Simulation summary

We ran r2SCAN+U+rVV10 on MnCl$_{2}$·4H$_{2}$O in P2$_{1}$/c, monoclinic and found that its mean Bader basin volume V$_{Bader}$ of Mn is 10.5 Å^3, its mean Bader basin volume V$_{Bader}$ of O is 16.6 Å^3, its mean Bader basin volume V$_{Bader}$ of H is 2.0 Å^3 and its mean Bader basin volume V$_{Bader}$ of Cl is 30.3 Å^3. We ran r²SCAN on ZrTi2C3 in P-3m1 and found that its mean Bader basin volume V$_{Bader}$ of Zr is 11.0 Å^3, its mean Bader basin volume V$_{Bader}$ of Ti is 8.1 Å^3 and its mean Bader basin volume V$_{Bader}$ of C is 13.2 Å^3.